DFT results

With r2SCAN+rVV10, we obtain for a Br atom (bonded to Ti of the surface) of reacted SiBr4 (split into Br3Si (on Ti) and Br (on Ti)) on bare (100) face of TiN (0.86 nm⁻² coverage) (remark: other products may be lower) an adsorbate–surface Br–Ti bond length of 2.51 angstrom and a height relative to the topmost heavy atom of the surface before adsorption of 2.6 angstrom.